Calculated properties

Crystal & Method & Remark & Ideal work of separation (unrelaxed) [J/m²] & Interface distance d [angstrom] & Contact work function [eV] & Vacuum level shift on adding the 2D layer [eV] \\
\hline
monolayer BiOCl on In(101) & r2SCAN+rVV10 & - & 0.285 & 3.29 & 3.93 & 0.413 \\
CuZn (110)/monolayer ZrSe$_3$ junction & r2SCAN+rVV10 & the sheet didn't stay whole & 1.21 & 2.44 & 4.81 & 0.296 \\
Ag (110)/monolayer SnS junction & r2SCAN+rVV10 & - & 0.884 & 2.31 & 4.18 & -0.278 \\
ZrSiS/monolayer HfS$_2$ junction & r2SCAN+rVV10 & - & 0.260 & 3.29 & 4.82 & 0.336 \\
Cr (110)/monolayer MoSSe (S side down) junction & r2SCAN+rVV10 & the sheet didn't stay whole & 2.10 & 2.05 & 4.97 & -0.703 \\
PdTe$_2$/monolayer MoSi$_2$N$_4$ junction & r2SCAN+rVV10 & - & 0.275 & 3.52 & 4.80 & -0.212 \\
Nb (110)/monolayer MoSi$_2$N$_4$ junction & r2SCAN+rVV10 & - & 0.483 & 3.03 & 4.66 & -1.07 \\
monolayer BiOI on W(110) & r2SCAN+rVV10 & - & 0.825 & 2.65 & 5.00 & -0.803 \\
Ti (0001)/monolayer BiOBr junction & r2SCAN+rVV10 & the sheet didn't stay whole & 3.74 & 2.05 & 4.76 & 0.266 \\
Cu (100)/monolayer SnS junction & r2SCAN+rVV10 & - & 1.09 & 2.41 & 4.61 & -0.667 \\
TaN (110)/monolayer MoTe$_2$ junction & r2SCAN+rVV10 & - & 1.45 & 2.79 & 4.40 & -0.316 \\
Pb (100)/monolayer arsenene junction & r2SCAN+rVV10 & - & 0.343 & 3.20 & 3.98 & 0.225 \\